Computed values

Within rev-vdW-DF2//r2SCAN+rVV10, initially bare Al(100), after adsorbing 12.6 I per nm² (1.27 nm² cell) (remark: a lower structure may exist; a rebuilt layer, which a real surface needn't reach; r2SCAN+rVV10 missed its lab check on level shifts) is found to have a work function of 5.38 eV and a work-function difference, modified minus unmodified surface of 0.94 eV.
Within r2SCAN, an ordered alloy with Cd on 1 of 16 Cu sites in Cu in Fm-3m (neutral Cu15Cd cell of symmetry Im-3m, in tension along [110], other stresses relaxed) is found to have a transverse strain ε⊥ orthogonal to [001] and the load under an applied tensile strain of 1% of 0.2 %, a transverse strain ε⊥ orthogonal to [001] and the load under an applied tensile strain of 2.5% of 0.4 %, a transverse strain ε⊥ orthogonal to [001] and the load under an applied tensile strain of 5% of 1.0 %, a transverse strain ε⊥ orthogonal to [001] and the load under an applied tensile strain of 6.2% of 1.4 %, a transverse strain ε⊥ orthogonal to [001] and the load under an applied tensile strain of 7.5% of 1.8 % and a transverse strain ε⊥ orthogonal to [001] and the load under an applied tensile strain of 10% of 3.2 %.
Within binary-encounter-Bethe (BEB) theory on G0W0 levels//ωB97X-D3(BJ), gaseous Rh(CO) (name: carbonylrhodium) (remark: not checked against measurements) is found to have a maximum total electron ionization cross section σ_max of 10.4 Å² and an electron energy at the ionization cross section maximum of 78 eV.
S on N's site next to Ti on Al's site in wurtzite AlN in P63mc (charge +1, spin 1/2, about Cs symmetry, nucleus: Al with 4 N at 1.85 to 1.94 Å, 2.72 Å from the atom with the most spin) was studied in HSE06 (remark: the isotropic part lacks core polarization), where its smallest-magnitude principal component of A(²⁷Al) equals -0.34 MHz, its ²⁷Al principal hyperfine constant Aii (middle in magnitude) equals -2.62 MHz and its largest-magnitude principal component of A(²⁷Al) equals -3.21 MHz.